First-principles data

WMoS3Se [Cm] | PBE+D3(BJ) (remark: doubtful) | effective mass of electrons: 0.64 m_0